r2SCAN+rVV10 run on bulk Janus 3R-molybdenum sulfide selenide, at T = 600 K finished: phonon frequency below which 50% of the heat is carried for a grain size of 100 nm = 98 cm⁻¹, phonon frequency below which 90% of the heat is carried for a grain size of 100 nm = 156 cm⁻¹